With SOGGA11, we obtain for CoLa2MgO6 (space group No. 148) (+1.6% uniaxial strain along [0001]) an electronic density of states near the Fermi level (within about 0.2 eV) of 0.596 states/eV per atom, a spin polarization near the Fermi level of -99.81 %, a maximum local spin moment of 0.749 Bohr magnetons, a strain energy of 1.461 meV per atom and a uniaxial tensile stress (negative in compression) of 3.102 GPa.

Calculations on FeCoIn (space group I4mm) with LDA (VWN) yield an electronic density of states near the Fermi level (within about 0.2 eV) of 0.841 states/eV per atom, an avg. Fermi velocity vF of 3.178 10⁵ m/s, a spin polarization near the Fermi level of -50.52 % and a maximum local spin moment of 2.398 Bohr magnetons.

With HSEsol, we obtain for NbSiSe (space group No. 129) an electronic density of states near the Fermi level (within about 0.2 eV) of 0.297 states/eV per atom.

Calculations on antiperovskite AlLu3C with WC yield an electronic density of states near the Fermi level (within about 0.2 eV) of 0.206 states/eV per atom.

Calculations on Hf4N3 (space group C2/m) (-3% biaxial strain in the (001) plane) with r²SCAN yield an electronic density of states near the Fermi level (within about 0.2 eV) of 0.336 states/eV per atom, a strain energy of 33.26 meV per atom and a mean in-plane stress (negative in compression) of -13.93 GPa.

Calculations on Ti2SiN (space group No. 166) (on the lattice of Ti2GeN) with rev-vdW-DF2 yield an electronic density of states near the Fermi level (within about 0.2 eV) of 0.723 states/eV per atom and an avg. Fermi velocity vF of 3.792 10⁵ m/s.

Calculations on Ti2LiC (space group No. 166) with MS0 yield an electronic density of states near the Fermi level (within about 0.2 eV) of 0.578 states/eV per atom, an avg. Fermi velocity vF of 2.746 10⁵ m/s, a spin polarization near the Fermi level of -50.78 % and a maximum local spin moment of 0.229 Bohr magnetons.

With TASK, we obtain for Co6CAs2 (space group No. 162) (at 10 GPa) an electronic density of states near the Fermi level (within about 0.2 eV) of 0.828 states/eV per atom, a spin polarization near the Fermi level of -52.35 % and a maximum local spin moment of 1.249 Bohr magnetons.

With GGA-PBEsol, we obtain for AgCu5P (space group No. 123) (+6.75% shear strain between [110] and [001]) an electronic density of states near the Fermi level (within about 0.2 eV) of 0.343 states/eV per atom, a strain energy of 7.968 meV per atom and a tangential stress of 2.884 GPa.

With r²SCAN, we obtain for PdTa (space group No. 129) (+3% biaxial strain in the (001) plane) an electronic density of states near the Fermi level (within about 0.2 eV) of 0.518 states/eV per atom, an avg. Fermi velocity vF of 4.588 10⁵ m/s, a strain energy of 27.44 meV per atom and a mean in-plane stress (negative in compression) of 8.757 GPa.

Calculations on W2TiS2Se4 (space group P3m1) with GGA-PBEsol yield an electronic density of states near the Fermi level (within about 0.2 eV) of 0.236 states/eV per atom.

Calculations on Al3Mn2Ru (space group No. 123) with optPBE-vdW yield an electronic density of states near the Fermi level (within about 0.2 eV) of 0.744 states/eV per atom, a spin polarization near the Fermi level of -60.58 %, a maximum local spin moment of 2.131 Bohr magnetons, a magnetocrystalline anisotropy energy E_MCA (positive favors an easy axis) of 0.067 meV per atom, a magnetocrystalline anisotropy constant K (K > 0 for an easy axis) of 0.806 MJ/m³ and an orbital moment m_orb of the most strongly magnetic element of 0.045 Bohr magnetons.